r²SCAN-D4/SMD//B3LYP-D4 with 12 explicit outer waters predicts that the aqueous equilibrium [Hf(OH)6]²⁻ + C6H6O ⇌ [Hf(C6H5O)(OH)5]²⁻ + H2O (ligand, in any protonation state: phenolate) (remark: not checked against measurements, and ωB97M-V/SMD's mean absolute error on binding constants is 2.5 log units; a structure keeps a stray imaginary mode) has a log K at 25 °C of 5.1.